Calculated properties

Q: What does HSE06 ΔSCF on r2SCAN+rVV10 geometries give for an In atom (in C2H7InNO; bonded to O and N, and to 2 O of the surface) of the adsorbed product of the step O-In(NMe2)2* + H2O → O-In(NMe2)(OH)* + HNMe2 (earlier: In(NMe2)3 monomer binds at O-H and loses NMe2 as HNMe2) on amorphous InGaZnO4 with 6.9 OH groups/nm² (coverage 0.86 per nm²) (remark: not checked against measurements; one small patch, and a learned potential made the glass; the surface is metastable, as it has a lower form; the product may have lower forms)?
A: The core-level In 3d5/2 binding-energy shift (relative to In bonded to 3 N in gaseous In(NMe2)3) is -0.19 eV.